{"formula": "PbSe", "case": "sheet", "xc": "BLYP", "ionization potential [eV]": 4.4}
{"formula": "In3Al2GaSe4Te2", "case": "sheet, +0.75% uniaxial strain along a shortest lattice vector", "xc": "PBE0@PBE", "ionization potential [eV]": 6.4}
{"formula": "PbCl2", "case": "two-dimensional crystal, keeping the PbBr2 lattice", "xc": "HSE06@PBE", "ionization potential [eV]": 7.9}
{"formula": "ordered MoS0.5Se1.5", "case": "two-dimensional crystal, biaxial strain ε∥ = +1.5%", "xc": "rSCAN", "remark": "doubtful", "ionization potential [eV]": 5.9}
{"formula": "HfSe2", "case": "two-dimensional crystal", "xc": "GGA-PBE", "ionization potential [eV]": 5.6}
{"formula": "SnSe", "case": "two-dimensional crystal, biaxial strain ε∥ = -1%", "xc": "GGA-PBEsol", "remark": "doubtful: the k-points may have missed a band edge, or a crossing of bands", "ionization potential [eV]": 4.1}
{"formula": "HfS2", "case": "two-dimensional crystal", "xc": "GGA-PBE", "ionization potential [eV]": 6.4}
{"formula": "LuInAsCl", "case": "two-dimensional crystal", "xc": "GGA-PBEsol", "remark": "doubtful", "ionization potential [eV]": 4.9}
{"formula": "PtS2", "case": "sheet, on the lattice of PtSe2", "xc": "GGA-PBE", "ionization potential [eV]": 6.2}
{"formula": "WSSe", "case": "two-dimensional crystal, biaxial strain ε∥ = +1.5%", "xc": "HSE", "remark": "doubtful", "ionization potential [eV]": 6.2}
{"formula": "Cu2WS4", "case": "two-dimensional crystal, εyy = +4%, other strain components zero, y in-plane and ⊥ shortest lattice vector", "xc": "HSE", "ionization potential [eV]": 6.5}
{"formula": "GeSb2Te4", "case": "two-dimensional crystal", "xc": "GGA-PBEsol", "remark": "doubtful", "ionization potential [eV]": 4.6}